HSE03 run on CeHfO4 [P4/mmm] (remark: doubtful: it includes the strain energy of another functional's geometry) finished: mixing energy relative to CeO2 and HfO2 in the Fm-3m structure = 61.49 meV per atom